Simulation summary

Compound, Symmetry, Case, Functional, Remark, Result
calcium iridium germanide (Ca3Ir2Ge2), "Pbcm, #57", 193Ir Mössbauer spectroscopy, r2SCAN, -, quadrupole splitting (Ir) 5.71 mm/s; field gradient Vzz (Ir) 32.7 ×10²¹ V/m²; field gradient's asymmetry (Ir) 0.92
CaCl2-type CaBr2, "Pnnm, #58", electron carriers, HSE06 + SOC, -, Seebeck coefficient at 900 K (doping 1e+18 per cm³) -666 μV/K; Seebeck coefficient at 900 K (doping 1e+19 per cm³) -468 μV/K; Seebeck coefficient at 900 K (doping 1e+20 per cm³) -278 μV/K; Seebeck coefficient at 900 K (doping 1e+21 per cm³) -134 μV/K
manganese tantalum oxide (Mn3Ta2O8), "I41/a, #88", -, r²SCAN+U, -, mean field temperature 91 K
BaBePO4F, "Cc, #9", -, r2SCAN, -, "rms displacement at 298 K (F, a) 0.100 Å; rms displacement at 298 K (F, b) 0.100 Å; rms displacement at 298 K (F, c) 0.117 Å"
intermetallic Sr7Ca, "P-6m2, #187", -, r2SCAN, -, spin polarisation of current 85 %
CdCN2(01-12)/BiOCl(001), -, -, r²SCAN+rVV10 with HSE06 band edges, this method missed its lab check, conduction offset (film less substrate) 3.47 eV
In7GeIrO8, "F-43m, #216", "O-site Cl, 16e position (0.88, 0.88, 0.88), grown under conditions most conducive to this defect", r²SCAN with HSE06 band edges, further charges may be stable, formation energy with Fermi level at valence band top (charge +1) -0.42 eV; formation energy with Fermi level at valence band top (charge 0) 0.95 eV
amorphous As16Te84, -, -, r²SCAN with HSE06's shift, -, theoretical Tauc gap 0.715 eV
Mo2TiSe4S2, "P3m1, #156", -, HSE06 + SOC, -, "undoped conductivity over relaxation time (c, 300 K) 0.40 ×10¹⁸ per Ω m s; undoped conductivity over relaxation time (c, 600 K) 0.49 ×10¹⁸ per Ω m s; undoped conductivity over relaxation time (c, 900 K) 0.60 ×10¹⁸ per Ω m s"
Co6NiPd, C2/m, -, r²SCAN + SOC, -, magnetic anisotropy constant 0.0057 MJ/m³; magnetic anisotropy energy 0.0005 meV per magnetic atom
lanthanum niobium sulfide (LaNb4S8), "C2/m, #12", -, r2SCAN, -, net magnetic moment 0.00 μB/atom
magnesium nickel oxide (MgNiO3), "R-3, #148", holes, HSE06 + SOC, "The holes are so heavy that they may hop rather than move in bands, which the calculation assumes", Seebeck coefficient at 600 K (doping 1e+18 per cm³) 907 μV/K; Seebeck coefficient at 600 K (doping 1e+19 per cm³) 709 μV/K; Seebeck coefficient at 600 K (doping 1e+20 per cm³) 510 μV/K; Seebeck coefficient at 600 K (doping 1e+21 per cm³) 312 μV/K
Sr2AuIn2, C2/m, 197Au Mössbauer spectrum, r2SCAN, -, quadrupole splitting (Au) 1.87 mm/s; field gradient Vzz (Au) 17.3 ×10²¹ V/m²; field gradient's asymmetry (Au) 0.33
Ir2Am2SrBa3O12, "P-4, #81", 193Ir Mössbauer spectroscopy, r2SCAN, -, quadrupole splitting (Ir) -0.63 mm/s; field gradient Vzz (Ir) -3.82 ×10²¹ V/m²; field gradient's asymmetry (Ir) 0.64
intermetallic Rh4IrGa5, "P4/mmm, #123", 193Ir Mössbauer spectroscopy, r2SCAN, -, quadrupole splitting (Ir) -0.14 mm/s; field gradient Vzz (Ir) -0.91 ×10²¹ V/m²; field gradient's asymmetry (Ir) 0.00
sulvanite-type VCu3Se4, -, interstitial Se, HSE06, -, transition level above valence band (0/-1) 0.79 eV